Simulation summary

Compound, Space group, Method, Polycrystalline longitudinal elastic wave velocity vl [km s⁻¹], Transverse sound velocity vt of the polycrystalline aggregate [km s⁻¹], Elastic Debye temperature θD [K]
hexagonal Fe6BSi2, P-62m, DFT-PBEsol, 7.048, 3.739, 570.3
Y4Pd3PtBi4, P-43m, DFT-HSE06, 3.927, 2.156, 245.4
orthorhombic Au2PdW3Hf6, Cmmm, DFT-PBEsol, 3.955, 1.939, 246.5
cubic HgMg2Ge, Fm-3m, DFT (LDA), 4.003, 2.249, 279.0
HfZrIr4Ga2, Cmmm, DFT-PBEsol, 4.737, 2.385, 319.6
monoclinic CdZnOS, Cc, DFT-PBEsol, 4.799, 2.126, 276.5
PdAg7, Fm-3m, GFN1-xTB (tight binding), 3.944, 1.614, 205.6
Ta2TiIr, Fm-3m, PET-MAD-S 1.6 (machine-learned potential), 4.326, 2.125, 280.6